* KMg4PAs2 in P4/mmm, at 1 GPa: DFT (LDA) hole mass (harmonic mean over directions) 0.606 m_e
* Sn3O4 in P21/c, uniaxial strain ∥ [001]: -0.75%: LAK hole mass (harmonic mean over directions) 2.364 m_e